Computed values

## Hf2SnB in P63/mmc, no. 194, 119Sn Mössbauer spectroscopy
r²SCAN results
isomer shift against CaSnO3 or SnO2 (Sn): 2.09 mm/s
quadrupole splitting (Sn): 2.72 mm/s
field gradient Vzz (Sn): -32.8 ×10²¹ V/m²
field gradient's asymmetry (Sn): 0.00